Simulation summary

* reaction Zr(C2H5)CpCl2* + H* → ZrCpCl2* + C2H6* on Al-terminated D023-ZrAl3(110): harmonic transition-state theory on r²SCAN+rVV10//rev-vdW-DF2 (remark: the same calculation in rev-vdW-DF2 missed its lab check on barriers; the barrier may be far too high, as the path may not begin at the reactant's lowest pose; the path may not begin at the reactant's pose) log10(k_rev/s⁻¹) at 300 °C, per site at unit coverages -1.4